crystal, space group, system, method, result
BaGa, P63/mmc, -, DFT-r2SCAN, a-axis length 5.712 Å; c lattice constant 5.119 Å; density ρ 4.754 g/cm3; average nearest-neighbour interatomic distance 3.048 Å; separation of the closest pair of atoms 2.559 Å
Cu2NiSnO4, P2/m, "Co substituting for Cu (site 2 of 2), 25% Co", DFT-HSE06, a-axis length 5.371 Å; unit cell dimension b 3.171 Å; c lattice constant 6.077 Å; average distance from the dopant site to its 2 nearest neighbors 1.843 Å; per-atom volume change ΔV/V_0 0.523 %
Sc6O, P-31m, -, DFT-r2SCAN, a-axis length 5.703 Å; c lattice constant 5.218 Å
Hf3Zr2C2N3, C2/m, "Bi on the Hf site (Bi_Hf) (next to 3 C and 3 N), substitution level 1/9", DFT-r2SCAN, a-axis length 5.684 Å; unit cell dimension b 3.283 Å; c lattice constant 13.52 Å; average distance from the dopant site to its 6 nearest neighbors 2.466 Å; per-atom volume change ΔV/V_0 2.695 %
TiTa6W, Pm-3, "Zr on the W site (Zr_W), substitution level 1/4", DFT-r2SCAN, a-axis length 5.255 Å; average distance from the dopant site to its 12 nearest neighbors 3.019 Å; per-atom volume change ΔV/V_0 1.353 %
SrCu2O2, I41/amd, "In on the Sr site (In_Sr), substitution level 1/6", DFT-r2SCAN, a-axis length 5.519 Å; c lattice constant 9.647 Å; average distance from the dopant site to its 6 nearest neighbors 2.826 Å; per-atom volume change ΔV/V_0 0.661 %
ordered In0.25Ga0.75Te0.5Se0.5, R3m, "Cd on the Ga site (Cd_Ga) (next to 1 Ga and 3 Se), substitution level 1/12", r²SCAN+D3(BJ), a-axis length 4.012 Å; c lattice constant 49.22 Å; average distance from the dopant site to its 4 nearest neighbors 2.629 Å; per-atom volume change ΔV/V_0 0.097 %
2H-niobium disulphide, -, "As on the S site (As_S), substitution level 1/16", r²SCAN+D3(BJ), a-axis length 3.362 Å; c lattice constant 11.66 Å; average distance from the dopant site to its 3 nearest neighbors 2.570 Å; per-atom volume change ΔV/V_0 -0.676 %
V2MoRu, P4/mmm, "Ag on the Ru site (Ag_Ru), substitution level 1/8", DFT-r2SCAN, a-axis length 4.281 Å; c lattice constant 3.030 Å; average distance from the dopant site to its 8 nearest neighbors 2.683 Å; per-atom volume change ΔV/V_0 0.823 %
LiAgSO4, I-4, "Mn on the Ag site (Mn_Ag), substitution level 1/5", DFT-r2SCAN, a-axis length 5.057 Å; c lattice constant 7.523 Å; average distance from the dopant site to its 4 nearest neighbors 2.124 Å; per-atom volume change ΔV/V_0 -0.496 %
Fe6Ge2P, P-62m, -, DFT-PBEsol, a-axis length 6.299 Å; c lattice constant 3.031 Å
ordered Sn0.5Ge2.5C, Cm, "Al on the C site (Al_C) (next to 2 Ge and 2 Sn), substitution level 1/8", DFT-r2SCAN, a-axis length 12.29 Å; unit cell dimension b 3.746 Å; c lattice constant 6.595 Å; average distance from the dopant site to its 4 nearest neighbors 2.454 Å; per-atom volume change ΔV/V_0 4.593 %